| Compound | Space group | System | Method | Remark | Result |
|---|---|---|---|---|---|
| Bi2Te3-type indium(III) telluride | - | Re_{In} defect, sublattice concentration 1/14 | HSE | - | density of states within about 0.4 eV of the Fermi level 0.207 states/eV per atom |
| hexagonal Mn3Ga | - | W_{Ga} defect, sublattice concentration 1/6 | BLYP | not the ground state; doubtful | density of states within about 0.4 eV of the Fermi level 1.204 states/eV per atom; spin polarisation near the Fermi level -12.70 %; net spin moment of the cell 52.83 μB; largest spin moment on one atom 3.012 μB |
| CsCo2S2 | I4/mmm | - | r²SCAN | - | volume 20.8 Å³/atom |
| Ga4Al2N3P3 | R3 | neutral Ga vacancy (next to 3 N and 1 P), 24-atom cell | r²SCAN | - | mean outward shift of the defect site's first shell of neighbours 0.410 Å; largest shift of a host atom 0.636 Å |
| Cd2OS | Cm | Se_{S} defect (site 1 of 2), 12.5% Se doping | r²SCAN0 | - | calculated widest gap near the Fermi level 1.995 eV; calculated gap between filled and empty levels 1.995 eV |
| ordered TiTa0.5Nb0.5C2 | Pmmm | neutral Nb_{Ta} defect, 32 atoms/cell | HSE03 | - | density of states within about 0.4 eV of the Fermi level 0.225 states/eV per atom |
| PtZnIn | F-43m | (110) facet, 4.3-Å-thick slab | HSE | - | calculated band gap 0.00 eV |
| Zr2WMo3 | R-3m | - | HSE | - | density of states within about 0.4 eV of the Fermi level 0.417 states/eV per atom |